DFT results

LDA predicts that polar orthorhombic (Pca21) HfO2 with Eu on 12.5% of the cation sites and compensating vacancies on 3.12% of the O sites (stress-free, one quasi-random Hf28Eu4O62 cell, single domain, axis 1 the long one and 3 along the polarization as counted from fluorite) (remark: not checked against measurements) has an elastic tensor component C11 of 352 GPa, an elastic tensor component C22 of 386 GPa, an elastic tensor component C33 of 387 GPa, an elastic tensor component C23 of 140 GPa, an elastic tensor component C13 of 131 GPa and an elastic tensor component C12 of 158 GPa.

transition-state theory on rev-vdW-DF2//r2SCAN+rVV10 gives the reaction MoOCl4 → MoOCl3* + Cl* on clean TiN(100) (surface cell area 1.16 nm², p = 10 Pa) (remark: this method missed its lab check on sticking probabilities; other bonds change too; the adsorbed molecule has a nearly broken bond; the product can fall back, so it assumes a further step that takes 1 s) a log₁₀ of the net reaction rate per surface site (s⁻¹) at 150 °C, side reactions ignored of 3.8, a log₁₀ of the net reaction rate per surface site (s⁻¹) at 250 °C, side reactions ignored of 3.1, a log₁₀ of the net reaction rate per surface site (s⁻¹) at 350 °C, side reactions ignored of 2.6 and a log₁₀ of the net reaction rate per surface site (s⁻¹) at 450 °C, side reactions ignored of 2.3.

r2SCAN+rVV10 on r2SCAN geometries gives cleavage through a sheet of interstitial Li in the (10-10) plane of AlN (space group P63mc) (wurtzite structure, 1.62 Li per nm² or 1 per 4 primitive cells of the plane, neutral cell, cut between atomic planes 1.79 Å apart, with Al and N outermost on both sides) (remark: not checked against measurements; may depend on the slab's thickness) a segregation energy per Li atom from the bulk to the relaxed fracture surface (negative for an embrittler) of -4.83 eV, a relative change in relaxed work of separation with respect to the pure crystal of -23.9 % and a relaxed work of separation W_sep (both surfaces combined) of 3.99 J m-2.

transition-state theory on ωB97M-V//r2SCAN+rVV10 predicts that BCl3 adsorbed on amorphous SiO2 with 4.1 OH/nm² (surface cell area 1.45 nm², p = 10 Pa) (remark: not checked against measurements; one patch of a glass that a learned potential made; the slab has a lower form) has a log10 of the equilibrium fractional coverage by the intact molecule at 250 °C, ignoring reactions of -5.8.

rev-vdW-DF2//r2SCAN+rVV10 predicts that SiCl4 adsorbed on OH-terminated Si(111), with one OH on each top Si atom (adsorbed without dissociation, 0.87/nm²) (remark: not checked against measurements; an idealized termination) has an adsorption energy E_ads (negative = exothermic) of -0.30 eV.

transition-state theory on r2SCAN+rVV10 gives the reaction Ru(EtCp)(NC4H4) → Ru(EtCp)* + NC4H4* (Ru(EtCp)(NC4H4) = (ethylcyclopentadienyl)(pyrrolyl)ruthenium) at a full inhibitor layer of acetylacetone (enol) (bound by Hacac → C5H7O2* + ½ H2; 2.5 per nm²) on clean Ru(0001) (surface cell area 1.57 nm², p = 10 Pa) (remark: not checked against measurements; an unconfirmed saddle; the inhibitors move aside, over an unknown barrier; the top may be a constrained point on the way into the layer; with estimated vibrations) a log₁₀ of the Arrhenius prefactor for the surface reaction starting from the adsorbed state, in s⁻¹, at 250 °C of 12.9 and a log10 of the surface reaction rate constant relative to the adsorbed state, k in s⁻¹, T = 250 °C of -4.2.

HSE06 gives near-interface V_N, Si3N4 on the polar faces of GaN (a-Si3N4/GaN(000-1) N-face, interface 2, 1.4 Å into the a-Si3N4, site bonded to 3 Si, EF = E_VBM(GaN), N2 molecule reference) (remark: one site in one model; not converged with the cell's size; not checked against measurements) a formation energy for a defect charge of -1 of 5.51 eV.

rev-vdW-DF2 predicts that the reaction CoCp(CO)2* → Co(cyclo[CCHCHCHCH])(CO)2* + H* on Co/Si-terminated CoSi(100) has a r(C···H) of the scissile bond in the transition structure of 1.51 Å, an imaginary frequency of the transition state (magnitude, rigid slab) of 603 1/cm, a net adsorbate charge at the transition state from Bader analysis of -0.50 e and a ΔZPE‡ (forward) of -0.16 eV.

HSE06 on r2SCAN+rVV10 geometries predicts that a 5-layer stack of MoS2 in AbA BcB CaC BcB AbA stacking (stacking listed bottom to top, anions in uppercase) (remark: not checked against measurements) has a calculated band gap of 1.5 eV.

RPBE//rev-vdW-DF2 predicts that Rh(CH2CHCHCH2)* dissociation to Rh(CH2CHCCH2)* + H* at the (111) surface of rhodium has an activation barrier relative to the adsorbed reactant of 0.78 eV.

ωB97M-V/SMD//B3LYP-D4 gives the aqueous cleavage of the Si-O bond of Si(OH)3-OSn(OH)3 (a cluster model of a silicate of Sn) by F⁻ (3 further explicit waters, etchant at 1 mol/L, an alternative to the lowest path found, associative path) (remark: this method missed its lab check; the metal has fewer neighbors than in many solids, so may react far more easily than its film; the metal may hold too few waters; forms with a further bridge, which can be much lower, were left out) a ΔG‡(25 °C, largest rise from reactants or any earlier minimum) of 69.5 kJ mol⁻¹.

r2SCAN-D4/SMD//B3LYP-D4 gives the aqueous cleavage of the Ge-Ge bond of Ge(GeH3)(OH)2-GeH3 (a cluster model of germanium) by HF with HCl (associative mechanism, 3 additional explicit waters, preformed etchant complex at 1 mol/L) (remark: this method missed its lab check; ωB97M-V's barriers for Ge and SiGe are far above those from measured etch rates) a ΔG‡(25 °C, largest rise from reactants or any earlier minimum) of 134.2 kJ mol⁻¹ and a common logarithm of the transition-state theory (TST) rate per bond per second with 1 molar pre-associated etchant at 25 °C of -10.7.

RPBE//rev-vdW-DF2 predicts that surface-bound SiBrN(CH3)2 on silicon-terminated C54-TiSi2(111) (remark: the same calculation in rev-vdW-DF2 missed its lab check) has an E_f vs. CH4(g), NH3(g), SiH4(g), HBr(g) and H2(g) of 1.31 eV.

HSE06 on r2SCAN geometries gives a Ga atom (neighbours O at 1.84, 1.90, 1.93 and 2.03 Å; nearest metal Ga at 3.11 Å; 1.94 Å from the defect) at an O vacancy holding one H (charge 0; as H on metal; the missing O was bonded to 3 Ga; nearest metals Ga at 1.8 Å, Ga at 1.8 Å, Ga at 1.9 Å, Ga at 3.1 Å and Ga at 3.7 Å) in glassy Ga2O3 (remark: not checked against measurements; a learned potential made the glass; this method's Ga and In couplings were 30 to 70% too small in two measured radicals; the isotropic part lacks core polarization; this form is never the stable one in HSE06) an A_iso(⁶⁹Ga) of 50.6 MHz, a smallest-magnitude principal component of the ⁶⁹Ga HFC tensor of 47.8 MHz, a ⁶⁹Ga hyperfine principal value (intermediate in magnitude) of 48.2 MHz and a largest-magnitude principal value of the ⁶⁹Ga hyperfine tensor of 55.8 MHz.

unimolecular rate theory on ωB97M-V//PBE0-D3(BJ) gives gaseous Al(EtCp)(CH3)2 (N2 bath gas at 100 Pa, reactant at 10 Pa) (remark: this method missed its lab check on main-group rates) an upper bound on the total one-step unimolecular decomposition rate constant, as log10(k/s⁻¹), at 100 °C of -12.0, an upper bound on the total one-step unimolecular decomposition rate constant, as log10(k/s⁻¹), at 200 °C of -6.6, an upper bound on the total one-step unimolecular decomposition rate constant, as log10(k/s⁻¹), at 300 °C of -3.1, an upper bound on the total one-step unimolecular decomposition rate constant, as log10(k/s⁻¹), at 400 °C of -0.6 and a lower-limit temperature for total one-step unimolecular decomposition at 0.01 s⁻¹ of 340 °C.

r2SCAN-D4//ωB97X-D3(BJ) gives gaseous Ta(OH)3 (name: trihydroxotantalum) (remark: not checked against measurements) a vertical IP of 6.17 eV and an adiabatic ionization potential of 6.07 eV.

PBEsol predicts that substitutional Hf on the Al sublattice paired with a single Al vacancy in Al3Hf (space group I4/mmm) (D0_22 structure) (remark: the same calculation in r2SCAN missed its lab check on diffusion in compounds; its lowest form is Hf vacancy plus 2 × Hf on Al's site) has a migration barrier in the basal plane of 1.79 eV, an activation energy for diffusion in the basal plane (formation + migration), stoichiometric crystal at 300 °C of 4.42 eV, an Esp − E_unrec (⊥ c), saddle point minus unreconstructed defect of 1.28 eV, a c-axis migration barrier of 2.02 eV, an activation enthalpy for diffusion parallel to c, ΔHf + ΔHm, at stoichiometry and 300 °C of 4.65 eV and a c-direction migration barrier Em (reference: lowest metastable intermediate on the path) of 1.52 eV.

HSE06 gives Ge_i diffusion in alpha-Al2O3 (space group R-3c) (path: the lowest for long-range travel, charge +4) (remark: a rival form or path lies close; not checked against measurements) a pressure derivative of the migration barrier, dE_m/dP of 7.3 Å³, a rate of change of the diffusion barrier with equibiaxial tensile strain in the (001) plane of -26 meV/%, a lower limit over orientations of the slope of hopping barrier versus tensile strain, uniaxial loading along [100] of -67 meV/% and a largest (most positive) strain coefficient of the migration energy among orientations, under uniaxial tension along [100] of 20 meV/%.

r2SCAN predicts that an O atom (bonded to 1 Ga and 2 Zn at 1.79 to 2.05 Å) in glassy InGaZnO4 (defect-free quenched configuration #3) (remark: such values missed their lab check; a learned potential made the glass; the sign means little, as η is near 1) has an electric quadrupole coupling constant C_Q of the O-17 nucleus of 4.44 MHz and an EFG tensor asymmetry of 0.93.

LC-ωPBE-D3(BJ)/SMD//B3LYP-D4 gives the aqueous cleavage of the Si-Si bond of SiH3-SiH3 (a cluster model of silicon) by water (helped by F⁻) (extra explicit H2O: 3, etchant: 1 mol/L, pathway: direct, no adduct) (remark: this method missed its lab check; the change with temperature is unreliable; rough, as its top isn't a saddle) a log10 of the per-bond transition state theory rate in s⁻¹ at 80 °C in 1 M etchant of -6.4.

ωB97M-V/SMD//B3LYP-D4 predicts that Sn–O hydrolysis (cluster: Sn(OH)3-OSn(OH)3, model for: SnO2, reagent and solvent: water) (hydrolyzed in pure water, 3 more waters included explicitly) (remark: this method missed its lab check; includes the metal's uptake of water; the metal may hold too few waters; forms with a further bridge, which can be much lower, were left out) has a ΔGRC relative to isolated reactants (T = 25 °C) of -77.9 kJ mol⁻¹, a ΔG‡ (Sn–O cleavage, 25 °C, vs. separated reactants) of -32.7 kJ mol⁻¹ and a ΔGPC relative to isolated reactants (T = 25 °C) of -36.4 kJ mol⁻¹.

rev-vdW-DF2 predicts that the reaction Ni(tmeda)Cl2* + Si(CH3)3* → Ni(tmeda)Cl* + SiCl(CH3)3* on Ni(111) (tmeda: tetramethylethylenediamine) (remark: this method puts whole depositions too far uphill) has a ΔEr (each adsorbed species calculated separately) of -0.38 eV.

HSE06 ΔSCF on r2SCAN+rVV10 geometries gives an Al atom (in C2H11AlHfN3; bonded to 2 N and 2 C) of the adsorbed product of the step Hf-N-H* + AlMe3 → Hf-N-AlMe2* + CH4 (earlier: HfCl4 binds at N-H and loses Cl as HCl, then NH3 replaces the grafted group's Cl with NH2, releasing HCl (three times)) on β-Si3N4(0001) surface with 6.0 NH2 and 6.0 NH groups per nm² (θ = 0.67 nm⁻²) (remark: not checked against measurements; the product may have lower forms) an Al 2p3/2 XPS binding energy relative to that of Al with 3 C neighbours in trimethylaluminium vapour of -3.56 eV.

HSE06 gives Si_i in 3C-SiC (lowest-energy configuration for each charge state) (remark: the spin is unsure; not checked against measurements) a hydrostatic strain-induced shift in formation energy for charge state q = +2 at ΔV/V = -1.5%, with EF at the valence band maximum of 182 meV, a hydrostatic strain-induced shift in formation energy for charge state q = +2 at ΔV/V = +1.5%, with EF at the valence band maximum of -175 meV, a strain-induced change in formation energy of the defect in charge state +2 with the Fermi level at the valence band maximum, most favourable orientation, (001) biaxial strain of -2% of 373 meV, a strain-induced change in formation energy of the defect in charge state +2 with the Fermi level at the valence band maximum, most favourable orientation, (001) biaxial strain of +2% of -70 meV, a strain-induced shift in formation energy for the lowest-energy defect orientation, uniaxial stress along [110], -1% strain, q = +2, EF = E_VBM of 205 meV and a strain-induced shift in formation energy for the lowest-energy defect orientation, uniaxial stress along [110], +1% strain, q = +2, EF = E_VBM of -37 meV.